- phosphorus substituting for silicon at the Σ5 (310)[001] symmetric tilt grain boundary in fluorite CoSi2, replacing Si at the most open boundary site, coverage of one solute atom per 0.89 nm²: r²SCAN (remark: not checked against measurements) E_seg vs. substitutional solute in bulk CoSi2 (E_seg < 0: segregation favored) -0.59 eV